Simulation summary

Calculations on the etch step (*Si)2(*SiCl)Si• + NF3(g) → (*Si)2(*SiCl)SiF + NF2(g) (the dangling bond taking F from NF3) on Si(100)-2×1 with the dangling bond of every dimer atom saturated by one Cl (periodic slab with a lateral area of 1.18 nm²) with HSE06-D3(BJ)//r2SCAN+rVV10 (remark: not checked against measurements) yield an E_ads of the reactant (negative if bound) of -0.13 eV, a net energy change from isolated reactants to isolated products of -3.12 eV, a ΔE_rxn from isolated reactants to adsorbed products (before desorption) of -3.23 eV and a desorption energy E_des of the volatile product of 0.11 eV. With r2SCAN+rVV10, we obtain for the reaction OH* + MeSO3H → O3SMe* + H2O (surface group's replacement) on β-Ga2O3(010), hydroxylated, terminal OH 5.8 nm⁻², bridging OH 5.8 nm⁻² (1.37 nm² slab cell) (remark: not checked against measurements) a reactant adsorption energy (negative if bound) of -1.15 eV, an E(separated products) − E(separated reactants) of -0.90 eV, an energy of reaction from isolated reactants to adsorbed products, before any product desorbs of -1.74 eV and an energy of desorption of the gaseous product of 0.84 eV. With HSE06-D3(BJ)//r2SCAN+rVV10, we obtain for the reaction PH3(g) + CH3* → PH2* + CH4(g) (exchange with a surface group; the molecule's H atom bonds to the surface group's C atom, and the rest of the molecule stays on the surface) at a surface Ga atom on otherwise pristine GaP(001)-2×4 in the mixed-dimer model (adjacent P-H group, surface supercell of 2.36 nm²) (remark: not checked against measurements) a reactant adsorption energy (negative if bound) of -0.77 eV, an E(separated products) − E(separated reactants) of -0.96 eV, an energy of reaction from isolated reactants to adsorbed products, before any product desorbs of -1.11 eV and an energy of desorption of the gaseous product of 0.15 eV. Calculations on the etch step *Ti + *OH + HBr(g) → *Ti-Br + H2O(g) (HBr turning OH into H2O) on hydroxylated anatase TiO2(001), with 4.7 terminal OH per nm² (lateral cell area of 1.28 nm²) with RPBE//r2SCAN+rVV10 (remark: not checked against measurements) yield a reactant adsorption energy before reaction (negative means binding) of -0.11 eV, an energy of reaction between the separated reactants and the separated products of 1.44 eV and an energy of reaction from the isolated reactants to the adsorbed products, without desorption of 0.17 eV. With r2SCAN+rVV10, we obtain for the reaction SiHCl3(g) → SiHCl2* + Cl* (dissociative adsorption; SiHCl2 goes to the C atom and Cl to the Si atom) at an atom of a step's edge and the lower terrace's nearest (bare Si and bare C) on otherwise hydrogen-covered (000-1) face of 4H-SiC with bilayer steps (2.62 nm² slab cell) (remark: not checked against measurements) a reactant adsorption energy (negative if bound) of -0.41 eV and an energy of the product relative to the separated reactants of -1.97 eV. Calculations on the reaction Zn(C2H5)2(g) → ZnC2H5* + C2H5* (dissociative adsorption; ZnC2H5 goes to the P atom and C2H5 to the In atom) at two bonded surface atoms (bare In and bare P) on InP (111)A (clean, 2x2 reconstruction) (1.80 nm² slab cell) with RPBE//r2SCAN+rVV10 (remark: not checked against measurements) yield a reactant adsorption energy (negative if bound) of 0.39 eV and an energy of the product relative to the separated reactants of -0.81 eV. With r2SCAN+rVV10, we obtain for the ligand transfer F* + HCl → Cl* + HF, which hands Cl to the added Zr atom (originally bonded to 6 F) on β-ZrF4(100) bearing one additional ZrF4 unit (lateral cell area of 1.54 nm²) (remark: not checked against measurements) a reactant adsorption energy before reaction (negative means binding) of -0.58 eV, an energy of reaction between the separated reactants and the separated products of 0.37 eV, an energy of reaction from the isolated reactants to the adsorbed products, without desorption of -0.80 eV and a ΔE_des of the gaseous product of 1.18 eV. Calculations on the reaction SiH2Cl2(g) → SiH2Cl* + Cl* (dissociative adsorption) at two bonded surface atoms (bare Ge and bare Ge) on otherwise H-covered Si(110) (1.25 nm² cell) with rev-vdW-DF2//r2SCAN+rVV10 (remark: not checked against measurements) yield a reactant adsorption energy (negative if bound) of -0.35 eV and an energy of the product relative to the separated reactants of -1.38 eV. Calculations on the reaction O-TaCl4* + NH3 → O-TaCl3(NH2)* + HCl (co-reactant's ligand exchange; following O-H* + TaCl5 → O-TaCl4* + HCl; the grafted Ta is bonded to one O and one OH of the surface) on α-cristobalite SiO2(101) with single silanols (one OH per surface Si) at 4.9 per nm² (1.63 nm² slab cell) with ωB97M-V//r2SCAN+rVV10 (remark: not checked against measurements) yield a reactant adsorption energy (negative if bound) of -1.48 eV, an E(separated products) − E(separated reactants) of 0.42 eV, a reaction energy at the most stable site found, from separated reactants to separated products of 0.29 eV, an energy of reaction from isolated reactants to adsorbed products, before any product desorbs of 0.11 eV and an energy of desorption of the gaseous product of 0.31 eV. With RPBE//r2SCAN+rVV10, we obtain for the etch step HF(g) → F (on 1 Ga) + H (on 1 O) (HF splitting its H-F bond, starting over Ga and O) on a-InGaZnO4, surface OH number density = 6.9 per nm² (lateral cell area of 1.16 nm²) (remark: not checked against measurements; one patch of a glass that a learned potential made; the surface is metastable, as it has a lower form) a reactant adsorption energy before reaction (negative means binding) of -0.51 eV and an E(product) − E(separated reactants) of -0.30 eV. Calculations on the ligand transfer O* + NbF5 → O-NbF4* + F*, which hands F to a top Al atom (originally bonded to 3 O) on α-Al2O3 (0001), clean surface (lateral cell area of 1.37 nm²) with RPBE//r2SCAN+rVV10 (remark: not checked against measurements) yield a reactant adsorption energy before reaction (negative means binding) of -2.50 eV and an E(product) − E(separated reactants) of -2.84 eV. Calculations on the ligand transfer F* + Si(CH3)4 → CH3* + SiF(CH3)3, which hands CH3 to a top Al atom (originally bonded to 6 F) on alpha-AlF3 (01-12), 6-fold coordinated site (lateral cell area of 1.92 nm²) with r2SCAN+rVV10 (remark: not checked against measurements) yield a reactant adsorption energy before reaction (negative means binding) of -0.93 eV, an energy of reaction from the isolated reactants to the adsorbed products, without desorption of 0.16 eV and a reaction energy with the surface in its lowest-energy configuration found, separated reactants to separated products of 0.47 eV.